1. Ni2B (dinickel boride) (I4/mcm, tetragonal), neutral nickel-site vacancy, 24-atom supercell, Ni-rich conditions: PET-OMat-S (machine-learned potential) formation enthalpy 1.51 eV
2. Bi2Te3 (R-3m), sheet, 2 layers: DFT-LDA theoretical minimum direct energy gap 0.558 eV [measured: bulk Bi2Te3 (R-3m): smallest direct gap 0.18 eV]
3. Au4CaSrO8 (I-4, tetragonal), oxygen-site chlorine (site 2 of 2), 6.25% Cl-doped: SCAN M_tot per cell 1 μ_B, maximum local spin moment 0.260 μ_B
4. Al9Sr4Ba (R-3m, rhombohedral): PET-MAD-S 1.6 (machine-learned potential) atomic volume 25.7 Å3/atom
5. ScSbTe3, 2D slab: DFT (PBE) VBM depth below vacuum 5.24 eV
6. ordered Hf0.5Zr0.5Si (100) surface (Pmn21, orthorhombic), film thickness 7.5 Å: DFT (PBE) (remark: doubtful: it includes the strain energy of another functional's geometry) surface energy per unit area 1.82 J/m2
7. InAlN2 (R-3m), (11-20) surface, 7.7 Å film: DFT (PBEsol) work function Φ 4.41 eV
8. InGa2AlO6 (P1): DFT (PBE) unit cell dimension a 3.114 Å, lattice constant b 6.033 Å, c-axis length 6.469 Å, D_calc 5.483 g/cm³, avg. NN distance rNN 1.908 Å, average nearest-neighbor distance around Al (CN = 6) 1.980 Å
9. Al4CuPt3 (R3, rhombohedral), aluminum-site silicon (next to 1 Cu and 6 Pt), on 1 of 16 sublattice sites: DFT (PBE) N(E) within ~0.4 eV of EF 0.249 states/eV per atom
10. Cu4In3GaO8 (P-3m1), neutral Cu vacancy (site 2 of 2), 48-atom cell, from the pure elements: DFT (PBEsol) formation enthalpy 1.19 eV
11. CoB (cobalt monoboride) (Pnma, orthorhombic), (001) face, film thickness 7.8 Å: DFT (PBEsol) surface energy per unit area 3.61 J/m2
12. demicheleite-(I) (bismuth sulfoiodide) (Pnma, orthorhombic), (010) face, film thickness 4.2 Å: DFT (PBEsol) surface energy per unit area 0.22 J/m2